Calculated properties

We ran r²SCAN on ZnSc2SnN4 in I-4 (on the lattice of ZnAl2SnN4) (remark: without LO-TO splitting) and found that its ω_max(Γ) is 766 cm^-1.

When ZrTiSi2O8 in Immm (on the lattice of ZrTiGe2O8) is calculated with HSE, the computed Eg^dir is 2.800 eV.

When Li2IrSb in F-43m is calculated with GGA-PBEsol, the formation energy is -0.42 eV atom⁻¹.

We ran GGA-PBEsol on Cu2SnTe3 in Imm2 and found that its formation energy is -0.09 eV atom⁻¹. Experiment gives Cu2SnTe3 (phase not stated) a formation enthalpy of -118.7 kJ/mol (298 K, EMF).

We ran r²SCAN on Sr2Co6Al3Ga in P-6m2 and found that its formation energy is -0.07 eV atom⁻¹.

When CaAl2Te4 in Cccm is calculated with r²SCAN, the formation energy is -0.94 eV atom⁻¹.

When Cu2Ge4Sb5As in Cm is calculated with r²SCAN+SOC, the DOS near EF (about ±0.4 eV) is 0.140 states/eV per atom.

We ran HISS on In2Ga2N3Sb in Pm and found that its cell volume per atom is 16.6 Å³/atom.

When LaLu3N2Se2F2 in Cm is calculated with r²SCAN, the cell volume per atom is 18.9 Å³/atom.

When Cs2KRbCa4Sb4 in I4mm is calculated with r²SCANh, the computed Eg^dir is 2.430 eV.

We ran HSE on Mg2CdZn2Te5 in I-4m2 and found that its cell volume per atom is 32.1 Å³/atom.

When NbV2Mo in F-43m is calculated with GGA-PBEsol, the ρ(300 K) is 14.8 micro-ohm cm.

We ran PET-OMAD-S (machine-learned potential) on ZrN in P-62m (+2.4% biaxial strain in the (0001) plane) (remark: without LO-TO splitting) and found that its ω_max(Γ) is 602 cm^-1.

When YScSe2 in P4/mmm is calculated with GGA-PBEsol, the c13 is 20.65 GPa, the c33 is 222.6 GPa, the c44 is 16.57 GPa, the orientationally averaged unscreened plasma frequency is 6.133 eV, the ħω_p,ab is 6.133 eV and the free-carrier plasma energy in the c direction is 6.131 eV.

When Ta6CN5 in P-6m2 is calculated with PET-OMat-S (machine-learned potential), the formation energy is -1.07 eV atom⁻¹.

We ran GGA-PBEsol on RbBaSrO6I in R3 and found that its ρ_calc is 4.859 g/cm³, its mean nearest-neighbour distance is 2.118 angstrom, its cell parameter a is 6.050 angstrom, its cell parameter along the c axis is 17.25 angstrom and its ⟨dNN⟩ (Rb site, 9-fold coordination) is 3.016 angstrom.

When Ga2TeS in P6_3mc (at 2 GPa) is calculated with HSE06+D3, the computed band gap is 1.37 eV.

When BaMgO2 in P4/nmm is calculated with HSE, the cell parameter a is 3.927 angstrom, the cell parameter along the c axis is 7.787 angstrom, the ρ_calc is 5.356 g/cm³, the mean nearest-neighbour distance is 2.185 angstrom, the min. Mg–1NN distance is 2.028 angstrom and the longest Mg bond length in the first coordination shell is 2.058 angstrom.

We ran PET-MAD-S 1.6 (machine-learned potential) on Zr4CN2 in I-4m2 and found that its formation energy is -1.53 eV atom⁻¹.

When YNi4Si in Cmmm is calculated with r²SCAN (remark: without LO-TO splitting), the ω_max(Γ) is 387 cm^-1.

When NaTbO2 in I4_1/amd is calculated with PBEsol+SOC, the largest local spin magnetic moment μ_spin is 5.739 Bohr magnetons and the max. abs. orbital moment on a single atom is 1.312 Bohr magnetons.

We ran HSE12 on Fe2Co in P-3m1 and found that its lowest zone-centre optic mode frequency (negative when imaginary) is 177.5 cm^-1.

When Hf3NbN3 in R3m is calculated with SevenNet-0 (machine-learned potential), the modulus of rigidity (Hill average) is 52.08 GPa, the isotropic Young's modulus in the Voigt–Reuss–Hill (VRH) scheme is 143.8 GPa, the c11 is 270.4 GPa, the c12 is 168.0 GPa, the c13 is 167.7 GPa and the c33 is 266.8 GPa.

When half-Heusler LiZnAs in F-43m is calculated with AM05 (remark: without LO-TO splitting), the ω_max(Γ) is 350 cm^-1.

When SnPb4S2Te3 in Cm is calculated with r²SCAN-L, the cell volume per atom is 31.6 Å³/atom.

When NbS in I4_1md is calculated with r²SCAN, the lowest zone-centre optic mode frequency (negative when imaginary) is 157.9 cm^-1, the basal-plane ρe-ph at 300 K is 30.31 micro-ohm cm, the phonon contribution to the c-axis resistivity at 300 K is 57.79 micro-ohm cm, the electron-phonon interaction constant lambda is 0.763 and the conduction-electron mean free path at 300 K is 3.425 nm.

We ran GGA-PBEsol on Cs4Mg2Cd2As3P in Fmm2 and found that its average electron effective mass is 0.18 m0.

When NbRuFe4 in F-43m is calculated with r²SCAN, the DOS near EF (about ±0.2 eV) is 0.815 states/eV per atom, the spin polarization near EF is -41.23 % and the largest local spin magnetic moment μ_spin is 2.747 Bohr magnetons.

We ran PET-OMAD-S (machine-learned potential) on MoAs in P-6m2 (remark: without LO-TO splitting) and found that its ω_max(Γ) is 288 cm^-1.

We ran GGA-PBEsol on BeCdSn2SbAs3 in Cm (remark: without LO-TO splitting) and found that its ω_max(Γ) is 492 cm^-1.

When SnSiSe4 in I-4 is calculated with PET-OMat-S (machine-learned potential) (remark: without LO-TO splitting), the ω_max(Γ) is 411 cm^-1.

We ran HSE on Zr2AlC MAX phase in P6_3/mmc and found that its formation energy is -0.80 eV atom⁻¹.